Calculated properties

1. BBrH5P [Cmc2_1]: HSE06+BSE median energy of optical excitations 7.691 eV
2. Co4PtRh3 [Pmm2]: PBEsol total magnetic moment per atom 1.11 μB/atom
3. HfO2Se2Zr [Pmm2]: PBEsol ΔE_f -2.22 eV/atom
4. C4SiTa2Ti [P3m1], P3m1 order with 30% unlike pairs: MACE-MPA-0 (machine-learned potential) K_0 173 GPa